{"formula": "LiVO2(OH)2", "sg": "P1", "case": "scheme: MBD-FI, parts: layers", "xc": "HSE06 without dispersion (on r2SCAN+rVV10's structures)", "E_exf (HSE06, no dispersion) [meV/Å²]": 23.0}